{"compound": "regular Si-Si bond with added H and F near the interface of SiO2 on Si0.75Ge0.25(001) strained to Si", "system": "distance from interface 1 into the Si₀.₇₅Ge₀.₂₅: 1.6 Å", "method": "HSE06 hybrid DFT", "remark": "one site in one model; this method missed its lab check", "isotropic part of the 73Ge hyperfine tensor at the atom with the largest spin, charge state +1 [MHz]": -90.4}